| Crystal | Symmetry | Theory | Incompressibility K [GPa] |
|---|---|---|---|
| BaGa₂O₄ (barium gallate) | Cmc2₁ | r2SCAN | 77.3 |
| ordered Hf₀.₅Zr₀.₅O₂ | P2₁ | r2SCAN | 213 |
| SrTaO2N | Ama2 | r2SCAN | 187 |
| Ca₂Sb₂O₆(O₂) | P1̄ | r2SCAN | 96.8 |